Calculated properties

- a-InGaZnO4 (cooling rate 3 K/ps), O atom (neighbours Ga at 1.89 Å (which has 4 O), In at 2.09 Å (6 O), Zn at 2.18 Å (3 O), In at 2.18 Å (6 O); 2.99 Å from the defect) at interstitial H (charge -1; as H on metal; nearest metals Zn at 1.5 Å, Ga at 2.5 Å, Ga at 2.7 Å, In at 2.9 Å and Ga at 3.0 Å): LAK on r2SCAN geometries (remark: such values missed their lab check; a learned potential made the glass; usually not the lowest form at this charge; includes a lasting rearrangement of the glass) ¹⁷O quadrupole coupling constant (C_Q) 3.50 MHz, asymmetry parameter of the nuclear quadrupole interaction 0.54
- a-In-Zn-O (cation ratio In:Zn = 1:1), O atom (bonded to 2 In and 2 Zn; 3.83 Å from the defect) at interstitial H (charge +1; as a hydroxyl; nearest metals In at 2.6 Å, Zn at 2.6 Å, In at 2.7 Å, In at 2.9 Å and In at 3.0 Å): HSE06 on r2SCAN geometries (remark: such values missed their lab check; a learned potential made the glass; includes a lasting rearrangement of the glass) ¹⁷O quadrupole coupling constant (C_Q) -2.68 MHz
- amorphous phase of In-Ga-Zn-O with 2:1:1 cation stoichiometry, O atom (bonded to 1 In, 1 Ga and 1 Zn at 1.88 to 2.09 Å), no defects, quench #5: r2SCAN with semicore states (remark: such values missed their lab check; a learned potential made the glass) ¹⁷O quadrupole coupling constant (C_Q) 5.39 MHz
- amorphous phase of In-Ga-Zn-O with 4:2:3 cation stoichiometry, O atom (bonded to 2 In and 1 Ga; 3.29 Å from the defect) at an O vacancy (charge 0; the missing O was bonded to 3 In; nearest metals In at 1.5 Å, In at 2.1 Å, In at 2.5 Å, Zn at 2.8 Å and Zn at 3.3 Å): LAK on r2SCAN geometries (remark: such values missed their lab check; a learned potential made the glass) ¹⁷O quadrupole coupling constant (C_Q) 3.91 MHz